First-principles data

Compound	Space group	Case	measured	Theory	Remark	Result
Cd5Zn2Se7	R3m	-	-	r2SCAN	-	hole mass (harmonic mean over directions) 0.279 m_e
orthorhombic Li3Ba2SrAsSb2	Amm2, #38	-	-	LDA	-	hole mass (harmonic mean over directions) 0.220 m_e
monoclinic C24H28N2O4	C2/c, #15	at 1 GPa	-	r2SCAN+rVV10	-	hole mass (harmonic mean over directions) 3.255 m_e
orthorhombic AgGaSTe	Ima2, #46	at 4.5 GPa	-	TASK	-	hole mass (harmonic mean over directions) 0.655 m_e
rhombohedral K4HgP2	R-3m, #166	+1% biaxial strain in the (11-20) plane, other dimensions held	-	PBEsol	doubtful	hole mass (harmonic mean over directions) 2.252 m_e
triclinic C16H8F6O6S2	P-1, #2	at 1.5 GPa	-	r2SCAN+rVV10	doubtful	hole mass (harmonic mean over directions) 2.494 m_e
Ga4Sb3PS4	Cm	-	-	PBEsol	-	hole mass (harmonic mean over directions) 0.494 m_e
γ-GaSe	-	+1.5% uniaxial strain along [11-20]	GaSe (phase not stated): hole mass = 0.5 m_e (density-of-states, approximate value, p-type, Hall constant)	HLE17	-	hole mass (harmonic mean over directions) 0.448 m_e
monoclinic C2I4O2Pt2	C2/c, #15	-	-	LDA	doubtful: it relaxed to a cell whose proportions differ from the given one's by over 8%	hole mass (harmonic mean over directions) 1.441 m_e
monoclinic CuAgCdSiSe2Te2	C2, #5	-	-	HLE16	doubtful	hole mass (harmonic mean over directions) 0.711 m_e
orthorhombic ZrNAt	Pmmn, #59	-	-	vdW-DF2	doubtful	hole mass (harmonic mean over directions) 0.783 m_e
Zn3Ga2Se6	R3	+2% biaxial strain in the (10-10) plane	-	r2SCAN	-	hole mass (harmonic mean over directions) 0.646 m_e; energy relative to the unstrained cell 5.434 meV/atom; mean in-plane stress, positive in tension 1.880 GPa
hexagonal TiSiC2	P63mc, #186	-	-	LDA	-	hole mass (harmonic mean over directions) 0.624 m_e
ilmenite-type ZnSnO3	R-3	-0.5% uniaxial strain along [0001]	-	PBEsol	-	hole mass (harmonic mean over directions) 2.587 m_e; energy relative to the unstrained cell 0.195 meV/atom; uniaxial stress, positive in tension -0.842 GPa
monoclinic SBr3	Cm, #8	-	-	rev-vdW-DF2	-	hole mass (harmonic mean over directions) 2.309 m_e
monoclinic Mg3HgSSe3	Pm, #6	-	-	r2SCAN	-	hole mass (harmonic mean over directions) 0.484 m_e; median energy of the optical transitions 6.241 eV
stibnite Sb2S3	Pnma, #62	-0.75% uniaxial strain along [001]	-	rev-vdW-DF2	-	hole mass (harmonic mean over directions) 0.768 m_e; energy relative to the unstrained cell 0.209 meV/atom; uniaxial stress, positive in tension -0.348 GPa
monoclinic Hg3Zn4Te7	Cm, #8	-	-	BEEF-vdW	doubtful: the gap is so narrow that the bands may be inverted	hole mass (harmonic mean over directions) 0.065 m_e
orthorhombic In2O3	Cmc21, #36	-	-	HSEsol	doubtful	hole mass (harmonic mean over directions) 2.622 m_e
monoclinic C16H6F4N2O2	P21/c, #14	at 4 GPa	-	LDA	doubtful	hole mass (harmonic mean over directions) 2.877 m_e
monoclinic Li3PTe2S2	Pc, #7	-	-	PBEsol	doubtful	hole mass (harmonic mean over directions) 0.960 m_e
trigonal Ca3SrNb2O9	P-3m1, #164	-	-	AM05	doubtful	hole mass (harmonic mean over directions) 1.892 m_e
Cs2NaCoC6N6	Fm-3m	-	-	AK13	doubtful	hole mass (harmonic mean over directions) 8.593 m_e
monoclinic Sr2Ni3O8	C2/m, #12	-	-	PBEsol	doubtful	hole mass (harmonic mean over directions) 3.054 m_e